Simulation summary

When LaAg$_6$Zn$_2$ (space group P4/mmm) is calculated with DFT-r2SCAN, the real permittivity ε′ at 633 nm is -16 and the imaginary part of the relative permittivity at 633 nm is 11.
When Ba2PtAgZn (space group P21/m) is calculated with DFT-r2SCAN, the real permittivity ε′ at 633 nm is -2.3 and the imaginary part of the relative permittivity at 633 nm is 10.
We ran DFT-r2SCAN on Ti$_8$Al$_2$C$_3$N$_3$ (space group P$\bar{3}$m1) and found that its real permittivity ε′ at 633 nm is -2.7 and its imaginary part of the relative permittivity at 633 nm is 27.
We ran DFT-r2SCAN on CeFeH$_5$ (space group Immm) and found that its real permittivity ε′ at 633 nm is 6.0 and its imaginary part of the relative permittivity at 633 nm is 7.0.
When Y$_4$RhTe$_2$Se (space group P2/m) is calculated with r²SCAN+rVV10, the real permittivity ε′ at 633 nm is 8.9 and the imaginary part of the relative permittivity at 633 nm is 4.5.
We ran DFT-r2SCAN on LiMgPdSn-type CrFeCoAl and found that its real permittivity ε′ at 633 nm is 6.9 and its imaginary part of the relative permittivity at 633 nm is 37.
We ran DFT-r2SCAN on YNiGe (space group Pnma) and found that its real permittivity ε′ at 633 nm is 3.0 and its imaginary part of the relative permittivity at 633 nm is 15.
When Lu$_3$Rh$_9$Sn$_3$Si$_2$ (space group P$\bar{6}$2m) is calculated with DFT-r2SCAN, the real permittivity ε′ at 633 nm is 0.46 and the imaginary part of the relative permittivity at 633 nm is 20.
When SrCaPd$_4$In$_2$ (space group P$\bar{6}$m2) is calculated with DFT-r2SCAN, the real permittivity ε′ at 633 nm is -2.2 and the imaginary part of the relative permittivity at 633 nm is 7.1.
When Ca$_3$Au$_2$ (space group P4/mbm) is calculated with DFT-r2SCAN, the real permittivity ε′ at 633 nm is -11 and the imaginary part of the relative permittivity at 633 nm is 9.9.
When ScCu4Ga (space group F-43m) is calculated with DFT-r2SCAN, the real permittivity ε′ at 633 nm is -24 and the imaginary part of the relative permittivity at 633 nm is 35.
We ran DFT-r2SCAN on fluorite-type ScH2 (space group Fm-3m) and found that its real permittivity ε′ at 633 nm is 6.4 and its imaginary part of the relative permittivity at 633 nm is 8.5.
We ran DFT-r2SCAN on HfAu$_3$ (space group Pmmn) and found that its real permittivity ε′ at 633 nm is 0.00 and its imaginary part of the relative permittivity at 633 nm is 16.
We ran r²SCAN+U on Co$_2$O(PO$_4$) (space group I4$_1$/amd) and found that its real permittivity ε′ at 633 nm is 1.7 and its imaginary part of the relative permittivity at 633 nm is 1.1.
We ran DFT-r2SCAN on Ca$_3$Tl (space group Fm$\bar{3}$m) and found that its real permittivity ε′ at 633 nm is -12 and its imaginary part of the relative permittivity at 633 nm is 19.
When TaVWMo (space group F-43m) is calculated with DFT-r2SCAN, the real permittivity ε′ at 633 nm is 1.1 and the imaginary part of the relative permittivity at 633 nm is 27.
When YNi$_2$Ga (space group Pmma) is calculated with DFT-r2SCAN, the real permittivity ε′ at 633 nm is -7.1 and the imaginary part of the relative permittivity at 633 nm is 16.
When Sr$_2$Pd$_2$Sn (space group Fdd2) is calculated with DFT-r2SCAN, the real permittivity ε′ at 633 nm is -6.4 and the imaginary part of the relative permittivity at 633 nm is 15.
We ran DFT-r2SCAN on YbRu (space group Pm$\bar{3}$m) and found that its real permittivity ε′ at 633 nm is -7.2 and its imaginary part of the relative permittivity at 633 nm is 12.
When Y$_3$PtAu$_2$ (space group P4/mmm) is calculated with DFT-r2SCAN, the real permittivity ε′ at 633 nm is -4.1 and the imaginary part of the relative permittivity at 633 nm is 4.7.
When MgAg$_8$Ga$_2$ (space group C2/m) is calculated with DFT-r2SCAN, the real permittivity ε′ at 633 nm is -17 and the imaginary part of the relative permittivity at 633 nm is 13.
We ran DFT-r2SCAN on TiTaAlC (space group P63mc) and found that its real permittivity ε′ at 633 nm is 3.0 and its imaginary part of the relative permittivity at 633 nm is 15.
When Sc4CPS2 (space group P2/m) is calculated with DFT-r2SCAN, the real permittivity ε′ at 633 nm is 12 and the imaginary part of the relative permittivity at 633 nm is 6.5.
When SrPtTe (space group P6$_3$/mmc) is calculated with r²SCAN+rVV10, the real permittivity ε′ at 633 nm is 16 and the imaginary part of the relative permittivity at 633 nm is 16.
We ran DFT-r2SCAN on YPt$_2$Zn$_3$ (space group P6/mmm) and found that its real permittivity ε′ at 633 nm is -10 and its imaginary part of the relative permittivity at 633 nm is 7.4.
When BIr<sub>2</sub>Zn (space group #194) is calculated with DFT-r2SCAN, the real permittivity ε′ at 633 nm is 0.06 and the imaginary part of the relative permittivity at 633 nm is 25.
When Rh$_2$Se$_3$ (space group P$\bar{3}$1c) is calculated with DFT-r2SCAN, the real permittivity ε′ at 633 nm is 3.9 and the imaginary part of the relative permittivity at 633 nm is 18.
When Ti$_8$MnCu$_3$ (space group P4/mmm) is calculated with DFT-r2SCAN, the real permittivity ε′ at 633 nm is -2.1 and the imaginary part of the relative permittivity at 633 nm is 27.
When alpha-RhBi$_2$ is calculated with DFT-r2SCAN, the real permittivity ε′ at 633 nm is 11 and the imaginary part of the relative permittivity at 633 nm is 30.
We ran DFT-r2SCAN on NbV$_5$Ir$_2$ (space group P$\bar{4}$m2) and found that its real permittivity ε′ at 633 nm is -4.9 and its imaginary part of the relative permittivity at 633 nm is 41.
We ran DFT-r2SCAN on Ca$_2$Ir$_4$GeP$_3$ (space group P$\bar{4}$m2) and found that its real permittivity ε′ at 633 nm is -3.0 and its imaginary part of the relative permittivity at 633 nm is 14.
We ran r²SCAN+rVV10 on AgPd$_2$Te$_4$ (space group Fd$\bar{3}$m) and found that its real permittivity ε′ at 633 nm is -1.5 and its imaginary part of the relative permittivity at 633 nm is 14.